First-principles data

Q: What does DD-RSH-CAM give for zinc replacing gallium in Al3GaBAs5 (R3m) (1 of 4 replaced)?
A: The calculated largest gap near EF is 0.359 eV and the calculated energy separation between the highest filled and lowest empty states is 0.000 eV.

Task: estimate the r²SCAN result for a neutral niobium vacancy defect (site 3 of 5) in RhNb14Ta (P4/mmm) (32 atoms/cell).
Answer: density of states within about 0.4 eV of the Fermi energy 1.039 states/eV per atom

Q: What does MACE-MPA-0 (machine-learned potential) give for CdZnCu4Ge2S4Te4 (P1)?
A: The Debye characteristic temperature from elastic data is 219.3 K.

Task: estimate the r2SCAN+D3(BJ)-ATM result for boron replacing carbon (next to 5 Al) in Zr2Al4C5 (R-3m) (1 of 15 replaced).
Answer: substitutional energy 2.5 eV

Task: estimate the PBEsol+D3(BJ) result for a neutral antimony vacancy defect in Cu3SbSe4 (Pmn21) (32 atoms/cell).
Answer: density of states within about 0.4 eV of the Fermi energy 0.619 states/eV per atom

Task: estimate the DFT-LDA result for the (100) surface of In3GaAs2Sb2 (C2/m) (6.7 Å film).
Answer: work function 4.4 eV

Task: estimate the GGA-PBEsol result for silver replacing palladium (site 3 of 4) in In2NiPd9 (P4/mmm) (1 of 18 replaced).
Answer: substitutional energy 0.4 eV

Q: What does DFT-LDA give for Cl substituting for Br (next to 3 Mn) in a sheet of PbMn2Br6 (1 in 18)?
A: The ionization potential (IP) is 6.6 eV.

Q: What does DFT-LDA give for a thin film exposing the (100) face of AlCuCa (thickness ≈ 14 Å, indices referred to the ordered cell, Pt substituted for the outermost Cu)?
A: The work function is 3.8 eV.

Q: What does r²SCAN give for the (11-20) AuHf4GeN2 surface (P-6m2) (8.0 Å thick layer)?
A: The work function is 3.5 eV.

Task: estimate the r²SCAN result for the (100) SnGaAu3 surface (P21/m) (10.9 Å thick layer).
Answer: surface energy 0.5 J/m^2

Task: estimate the GGA-PBEsol result for nitrogen replacing phosphorus (site 3 of 3) in GaIn5P3As3 (Pmm2) (1 of 6 replaced).
Answer: substitutional energy 1.2 eV

Q: What does r2SCAN+rVV10 give for the (11-20) TiSi2C3 surface (P3m1) (6.3 Å thick layer)?
A: The ionization potential (IP) is 4.8 eV.

Q: What does HSE give for CdZnBaCs2S4 (Cm)?
A: The calculated bandgap is 3.0 eV.

Task: estimate the GGA-PBEsol result for a neutral gallium vacancy defect (site 3 of 6) in Ga6InAsSb6 (P1) (42 atoms/cell) (remark: doubtful: the moment doesn't fit the electron count, so bands are partly filled on this k-mesh).
Answer: total spin magnetic moment of the cell 0.710 μ_B and maximum atom-resolved spin moment 0.078 μ_B

Task: estimate the vdW-DF-C09 result for bismuth replacing calcium in PdCaF4 (I4/mcm) (1 of 4 replaced).
Answer: total spin magnetic moment of the cell 0.926 μ_B and maximum atom-resolved spin moment 0.227 μ_B

Q: What does GGA-PBEsol give for the (110) In4AgLa5 surface (P4/mmm) (7.8 Å thick layer)?
A: The density of states within about 0.2 eV of the Fermi energy is 1.252 states/eV per atom.

Q: What does r²SCAN give for a neutral In vacancy (next to 4 In, 7 Mg and 1 Zn) in Mg4ZnIn5 (P-1) (30-atom cell, from the pure elements)?
A: The E_form is 0.7 eV.

Q: What does vdW-DF-C09 give for the (010) surface of Au4CuGa (Cmmm) (5.4 Å film) (remark: doubtful: it includes the strain energy of another functional's geometry)?
A: The surface energy is 1.4 J/m^2.

Task: estimate the GGA-PBEsol result for AuCu3-type Sn3Yb (remark: 4f levels left out).
Answer: calculated bandgap 0.0 eV

Task: estimate the SOGGA11 result for a neutral palladium-on-gallium antisite defect (next to 3 Ga and 2 Pd) in Ga6PdBa (P4/mmm) (32 atoms/cell).
Answer: density of states within about 0.4 eV of the Fermi energy 0.366 states/eV per atom

Task: estimate the HSE result for CoTiRhSe4 (Cm) (remark: doubtful: it includes the strain energy of another functional's geometry).
Answer: formation energy from the elements -0.9 eV/atom

Task: estimate the DFT-LDA result for the (11-20) MoW2SiC4 surface (P3m1) (6.2 Å thick layer) (remark: doubtful: the cells may differ in a second way, such as a distortion that only some of them made, so their differences needn't come from the stated change).
Answer: work function 4.9 eV

Task: estimate the HSE result for WC-type MoN (P-6m2).
Answer: density of states within about 0.4 eV of the Fermi energy 0.453 states/eV per atom

Task: estimate the r²SCAN result for silver replacing platinum (next to 1 Au, 10 Pt and 1 Sn) in SnAuPt4 (P21/m) (1 of 16 replaced).
Answer: density of states within about 0.4 eV of the Fermi energy 0.451 states/eV per atom

Task: estimate the r²SCAN result for ruthenium replacing scandium in Sc4C3 (I-43d) (1 of 16 replaced).
Answer: calculated largest gap near EF 0.502 eV and calculated energy separation between the highest filled and lowest empty states 0.000 eV

Task: estimate the r2SCAN+D4 result for In4P2AsSb (P-4m2).
Answer: calculated largest gap near EF 0.268 eV and calculated energy separation between the highest filled and lowest empty states 0.268 eV

Q: What does r2SCAN+SOC give for the (10-10) Au2Nb surface (P6/mmm) (12.0 Å thick layer) (remark: doubtful: it includes the strain energy of another functional's geometry)?
A: The surface energy is 2.1 J/m^2.

Task: estimate the DFT-LDA result for tungsten replacing rhenium in Re2K4OCl10 (Fmmm) (1 of 4 replaced) (remark: not the ground state; doubtful: it includes the strain energy of another functional's geometry).
Answer: substitutional energy -1.1 eV

Q: What does HSE give for the (001) surface of LaPdSn (Pnma) (11.9 Å film)?
A: The calculated bandgap is 0.0 eV.

Q: What does r2SCAN+D3(BJ) give for S substituting for O (site 5 of 7) in Zn3Mo2O9 (P21/m) (1 in 36)?
A: The substitutional energy is 2.5 eV.

Q: What does GGA-PBEsol give for a neutral thallium-on-francium antisite defect in Tl2FrCl3 (I4/mmm) (30-atom cell, chemical potentials of the pure elements)?
A: The E_form is 1.7 eV.